a-HfAl2O5, reaction Al-O + HF → Al-F + H-O of one molecule with one Al-O bond, one site picked for a low TS (d(Al–O) = 1.85 Å, CN(attacked Al) = 5 O, CN(leaving O) = 3 Al, ∠Al–O–Al = 95° and 125° to the bond), product; r²SCAN+rVV10 (remark: a learned potential made the glass; other bonds change too; the molecule falls apart with no barrier; the attacked bond doesn't fully break); distance of the departing oxygen atom from the attacked aluminum atom: 1.94 Å; separation between the Al under attack and the incoming molecule's F: 1.90 Å; F–H distance (F from the molecule, H the transferred atom): 2.24 Å; O(leaving)–H(transferred) distance: 0.98 Å
amorphous MgAl2O4, reaction Al-O + H2O → Al-OH + H-O of one molecule with one Al-O bond, at one 1.78 Å bond picked as typical, with the attacked Al bonded to 4 O, and the leaving O to 3 Al at angles of 112° and 117° to the bond, at the transition state; r²SCAN+rVV10 (remark: a learned potential made the glass; other bonds change too; the attacked bond doesn't fully break; a higher saddle may lie on the way); distance of the departing oxygen atom from the attacked aluminum atom: 1.93 Å; separation between the Al under attack and the incoming molecule's O: 2.08 Å; O–H distance (O from the molecule, H the transferred atom): 1.50 Å; O(leaving)–H(transferred) distance: 1.01 Å
a-Al2O3, reaction Al-O + H2O → Al-OH + H-O of one molecule with one Al-O bond, molecule still intact beside one typical 1.78 Å bond, original first shell of the target Al: 5 O, of the leaving O: 3 Al at 129° and 136° to the bond; r²SCAN+rVV10 (remark: a learned potential made the glass; other bonds change too); distance of the departing oxygen atom from the attacked aluminum atom: 1.82 Å; separation between the Al under attack and the incoming molecule's O: 3.19 Å; O–H distance (O from the molecule, H the transferred atom): 0.97 Å; O(leaving)–H(transferred) distance: 3.22 Å
a-Zr2Al2O7, reaction Al-O + NH3 → Al-NH2 + H-O of one molecule with one Al-O bond, at one 1.83 Å bond picked for a low transition state, with the attacked Al bonded to 5 O, and the leaving O to 2 Al and 1 Zr at angles of 111° and 127° to the bond, with the molecule beside it, before it reacts; r²SCAN+rVV10 (remark: a learned potential made the glass); distance of the departing oxygen atom from the attacked aluminum atom: 1.87 Å; separation between the Al under attack and the incoming molecule's N: 2.08 Å; N–H distance (N from the molecule, H the transferred atom): 1.02 Å; O(leaving)–H(transferred) distance: 3.54 Å
amorphous Al2SiO5, reaction Al-O + H2O → Al-OH + H-O of one molecule with one Al-O bond, at one 1.8 Å bond picked as typical, with the attacked Al bonded to 4 O, and the leaving O to 3 Al at angles of 123° and 127° to the bond, with the molecule beside it, before it reacts; r²SCAN+rVV10 (remark: a learned potential made the glass; other bonds change too); distance of the departing oxygen atom from the attacked aluminum atom: 1.77 Å; separation between the Al under attack and the incoming molecule's O: 2.16 Å; O–H distance (O from the molecule, H the transferred atom): 1.09 Å; O(leaving)–H(transferred) distance: 3.27 Å